When RbMnF5 (P4/m) is calculated with r²SCAN+U, the net magnetic moment μ is 0.00 μB per atom.